Computed values

The point defect H_i in gallium iodate (P63, no. 173) was studied in r2SCAN with HSE06 band edges, where its zero-phonon energy for hole capture at a centre of charge -1 equals 3.14 eV, its E_rel (h⁺ capture at q = -1) equals 1.03 eV, its mean phonon energy ħω for hole capture at q = -1 equals 49 meV, its classical NMP hole-capture barrier (initial charge state -1) equals 1.09 eV, its photoluminescence peak energy for radiative recombination of a valence-band hole with the defect in charge state -1 equals 2.11 eV and its emission bandwidth at 300 K for hole capture by a center of charge -1 equals 0.61 eV. Within r2SCAN with HSE06 band edges, the point defect Ge_Mg in orthoenstatite-type magnesium metagermanate (multiplicity 8, Wyckoff letter c, fractional position 0.15, 0.12, 0.16) (remark: further charges may be stable) is found to have a zero-phonon energy for hole capture at a centre of charge 0 of 3.43 eV, an E_rel (h⁺ capture at q = 0) of 1.23 eV, a mean phonon energy ħω for hole capture at q = 0 of 66 meV, a Huang–Rhys factor S (lower bound, hole capture, q = 0) of 18.7, a classical NMP hole-capture barrier (initial charge state 0) of 0.98 eV and a photoluminescence peak energy for radiative recombination of a valence-band hole with the defect in charge state 0 of 2.20 eV. The point defect H_i in Y6MoO12 (yttrium molybdenum oxide) (R-3, no. 148) was studied in r2SCAN with HSE06 band edges (remark: further charges may be stable), where its zero-phonon energy for hole capture at a centre of charge 0 equals 2.60 eV, its E_rel (h⁺ capture at q = 0) equals 0.88 eV, its mean phonon energy ħω for hole capture at q = 0 equals 72 meV, its Huang–Rhys factor S (lower bound, hole capture, q = 0) equals 12.2, its classical NMP hole-capture barrier (initial charge state 0) equals 0.85 eV and its photoluminescence peak energy for radiative recombination of a valence-band hole with the defect in charge state 0 equals 1.73 eV. Within r2SCAN+rVV10 with HSE06 band edges, the point defect Ni_Ta in Ag3TaS4 (silver tantalum sulfide) (P-43m, no. 215) (remark: further charges may be stable) is found to have a zero-phonon line for electron capture in charge state 0 of 1.75 eV, a structural relaxation energy after a defect of charge 0 captures an electron of 0.14 eV, an avg. phonon energy (e⁻ capture at q = 0) of 33 meV, a lower bound to the Huang-Rhys S factor for electron capture at a centre in charge state 0 of 4.2, a classical ΔEb for nonradiative electron capture at charge 0 of 4.64 eV and a peak emission energy Eem for electron capture at charge 0 (if radiative) of 1.61 eV. Within r2SCAN with HSE06 band edges, the point defect Li_Sr in pseudowollastonite-type strontium metasilicate (crystallographic site 8f, atomic coordinates (0.09, 0.24, 0.5)) (remark: further charges may be stable) is found to have a zero-phonon line for electron capture in charge state 0 of 4.51 eV, a structural relaxation energy after a defect of charge 0 captures an electron of 1.35 eV, an avg. phonon energy (e⁻ capture at q = 0) of 75 meV, a lower bound to the Huang-Rhys S factor for electron capture at a centre in charge state 0 of 18.1, a classical ΔEb for nonradiative electron capture at charge 0 of 1.86 eV and a peak emission energy Eem for electron capture at charge 0 (if radiative) of 3.16 eV. Within r2SCAN with HSE06 band edges, the point defect Br_S in sodium tetrasulfide (I-42d, no. 122) (on the 16e position, fractional coordinates 0.03, 0.25, 0.3) is found to have a zero-phonon line for electron capture in charge state 0 of 1.40 eV, a structural relaxation energy after a defect of charge 0 captures an electron of 0.46 eV, an avg. phonon energy (e⁻ capture at q = 0) of 41 meV, a lower bound to the Huang-Rhys S factor for electron capture at a centre in charge state 0 of 11.2, a classical ΔEb for nonradiative electron capture at charge 0 of 0.47 eV and a peak emission energy Eem for electron capture at charge 0 (if radiative) of 0.94 eV. The point defect Cd_Cs in CsNiCl3-type cesium cadmium bromide was studied in r2SCAN+rVV10 with HSE06 band edges, where its zero-phonon energy for hole capture at a centre of charge 0 equals 2.33 eV, its E_rel (h⁺ capture at q = 0) equals 1.18 eV, its mean phonon energy ħω for hole capture at q = 0 equals 12 meV, its Huang–Rhys factor S (lower bound, hole capture, q = 0) equals 97.7, its classical NMP hole-capture barrier (initial charge state 0) equals 0.28 eV and its photoluminescence peak energy for radiative recombination of a valence-band hole with the defect in charge state 0 equals 1.15 eV. The point defect C_O in Y3CuO6 (yttrium copper oxide) (P-1, no. 2) (Wyck. 2i, x/a = 0.15, y/b = 0.29, z/c = 0.39) was studied in r2SCAN with HSE06 band edges (remark: further charges may be stable), where its zero-phonon energy for hole capture at a centre of charge +1 equals 1.44 eV, its E_rel (h⁺ capture at q = +1) equals 0.55 eV, its mean phonon energy ħω for hole capture at q = +1 equals 65 meV, its Huang–Rhys factor S (lower bound, hole capture, q = +1) equals 8.4, its classical NMP hole-capture barrier (initial charge state +1) equals 0.36 eV and its photoluminescence peak energy for radiative recombination of a valence-band hole with the defect in charge state +1 equals 0.89 eV.